gaseous BH(tBu)2⁺, doublet, cation of: bis(tert-butyl)borane
functional: ωB97X-D3(BJ)
Hirshfeld charge q(B): 0.19 e
Hirshfeld (stockholder) charge of the terminal H directly attached to the central B: -0.02 e
least positive Hirshfeld charge on one tert-butyl ligand: 0.16 e
most positive Hirshfeld charge on one tert-butyl ligand: 0.67 e
Hirshfeld spin density on B: 0.18
Hirshfeld spin population on the terminal H atom bonded to the central B: 0.02